Calculated properties

Formula & System & Functional & Remark & Result \\
\hline
gaseous Nb(O)H & name: hydridooxoniobium & ωB97X-D3(BJ) & - & zero-point energy E$_{ZP}$ 0.207 eV \\
gaseous SOF2⁺ & doublet, cation of: thionyl fluoride & ωB97X-D3(BJ) & - & zero-point energy E$_{ZP}$ 0.273 eV \\
gaseous GeH2(PMe3) & name: dihydrido(trimethylphosphine)germanium & ωB97X-D3(BJ) & - & zero-point energy E$_{ZP}$ 3.515 eV \\
gaseous RhCl(NH2)⁺ & triplet, cation of: amidochlororhodium & ωB97X-D3(BJ) & - & zero-point energy E$_{ZP}$ 0.723 eV; lowest vibrational frequency in the harmonic approximation 158 cm^-1; highest harmonic vibrational frequency 3575 cm^-1 \\
gaseous ZnEt(nPr)⁺ & doublet, cation of: ethyl(propyl)zinc & ωB97X-D3(BJ) & - & zero-point energy E$_{ZP}$ 4.236 eV \\
gaseous Ir(allyl)(CO)⁺ & doublet, cation of: (allyl)(carbonyl)iridium & ωB97X-D3(BJ) & - & zero-point energy E$_{ZP}$ 2.184 eV \\
gaseous iPrNH2 & name: isopropylamine & ωB97X-D3(BJ) & - & zero-point energy E$_{ZP}$ 3.306 eV \\
gaseous SnMe2F2 & name: difluorodimethyltin & ωB97X-D3(BJ) & - & zero-point energy E$_{ZP}$ 2.088 eV \\
gaseous SnCl3(SMe) & name: trichloro(methanethiolato)tin & ωB97X-D3(BJ) & - & zero-point energy E$_{ZP}$ 1.183 eV \\
gaseous MoOBr & name: bromooxomolybdenum & ωB97X-D3(BJ) & - & zero-point energy E$_{ZP}$ 0.092 eV \\
gaseous RuH(PF3)4⁺ & singlet, cation of: hydridotetrakis(trifluorophosphine)ruthenium & ωB97X-D3(BJ) & - & zero-point energy E$_{ZP}$ 1.474 eV \\
gaseous Ga(NCO)⁺ & doublet, cation of: (isocyanato)gallium & ωB97X-D3(BJ) & - & zero-point energy E$_{ZP}$ 0.347 eV \\
gaseous Mo(C2Me2)(CO)4⁺ & doublet, cation of: (2-butyne)tetracarbonylmolybdenum & ωB97X-D3(BJ) & - & zero-point energy E$_{ZP}$ 3.263 eV \\
gaseous La(iPrCp)3⁻ & doublet, rearranged, anion of: tris(isopropylcyclopentadienyl)lanthanum & ωB97X-D3(BJ) & - & zero-point energy E$_{ZP}$ 13.743 eV \\
gaseous GeHBr⁺ & doublet, cation of: bromogermylene & ωB97X-D3(BJ) & - & zero-point energy E$_{ZP}$ 0.179 eV \\
gaseous Mo(EtCp)H2⁺ & triplet, rearranged, cation of: (ethylcyclopentadienyl)dihydridomolybdenum & ωB97X-D3(BJ) & - & zero-point energy E$_{ZP}$ 4.263 eV \\
gaseous Li(MeCp) & name: (methylcyclopentadienyl)lithium & ωB97X-D3(BJ) & - & zero-point energy E$_{ZP}$ 3.084 eV \\
gaseous GeMe2F⁺ & singlet, cation of: fluorodimethylgermanium & ωB97X-D3(BJ) & - & zero-point energy E$_{ZP}$ 2.058 eV \\
gaseous Se(SiMe3)2⁻ & doublet, anion of: bis(trimethylsilyl)selenium & ωB97X-D3(BJ) & the ion is at best metastable & zero-point energy E$_{ZP}$ 6.046 eV \\
gaseous ZrCl(NH2) & name: amidochlorozirconium & ωB97X-D3(BJ) & a ground state's spin is unsure & zero-point energy E$_{ZP}$ 0.677 eV; lowest vibrational frequency in the harmonic approximation 92 cm^-1; highest harmonic vibrational frequency 3635 cm^-1 \\
gaseous MoO2F2⁻ & doublet, anion of: difluorodioxomolybdenum & ωB97X-D3(BJ) & - & zero-point energy E$_{ZP}$ 0.264 eV; lowest vibrational frequency in the harmonic approximation 145 cm^-1; highest harmonic vibrational frequency 1012 cm^-1 \\
gaseous F2⁻ & doublet, much stretched, anion of: fluorine & ωB97X-D3(BJ) & - & zero-point energy E$_{ZP}$ 0.026 eV; harmonic frequency ω$_e$ 415 cm^-1 \\
gaseous N2H2⁺ & doublet, cation of: diazene & ωB97X-D3(BJ) & - & zero-point energy E$_{ZP}$ 0.723 eV \\
gaseous SiMeI & name: iodo(methyl)silicon & ωB97X-D3(BJ) & - & zero-point energy E$_{ZP}$ 1.003 eV; lowest vibrational frequency in the harmonic approximation 103 cm^-1; highest harmonic vibrational frequency 3138 cm^-1 \\